Computed values

Compound; Symmetry; System; Functional; Remark; Result
rutile SnO2; -; gallium–aluminum complex (Ga(Sn)–Al(Sn)), charge -1, spin 1/2, about Cs symmetry, nucleus: Ga with 6 O at 1.95 to 2.23 Å, part of the defect, 2.23 Å from the atom with the most spin; HSE06; the isotropic part lacks core polarization; "gallium-69 contact hyperfine constant -28.6 MHz; dipolar hyperfine coupling T(⁶⁹Ga) (A∥ = A_iso + 2T) -0.54 MHz"
luzonite Ga3AlAs4; P-43m; I on As's site, an ordered alloy, in the growth that favours it most, with chemical potentials relative to the elements of -1.06 eV for I and -0.9 eV for As; r²SCAN with HSE06 band edges; not checked against measurements; "E_f(q = +2, EF = E_VBM) 0.41 eV; E_f(q = 0, EF = E_VBM) 3.18 eV; formation energy (EF = Eg/2) 2.09 eV"